compound, symmetry, theory, remark, heat of formation [eV/atom]
CdSnGeZnO4, "Pm, no. 6", DFT-PBEsol, -, -1.20
Pd2AgZn6, "P-62m, no. 189", rev-vdW-DF2, -, -0.22
Sn3Si2Ge, "Imm2, no. 44", DFT (LDA), doubtful: it includes the strain energy of another functional's geometry, 0.09
Mg2RuGa, Imm2, DFT-PBEsol, -, -0.17
CdIn4P4Se, "R3m, no. 160", DFT-HSE06, -, -0.41
KCd2InSe4, I-42m, DFT-HSE06, doubtful: it relaxed to a cell whose proportions differ from the given one's by over 8%, -0.83
Ba2MgF6, "P-3m1, no. 164", DFT-PBEsol, -, -3.76
BaAuCuGe2, "I-4m2, no. 119", SCAN+rVV10, -, -0.53
CsRbMg2P2, "P4mm, no. 99", DFT-r2SCAN, -, -0.78
Hf2MoPd, "P4/mmm, no. 123", DFT (LDA), -, -0.49
LaYCuZn, F-43m, DFT-r2SCAN, -, -0.24
SrPtGe3, I4mm, DFT-PBEsol, -, -0.68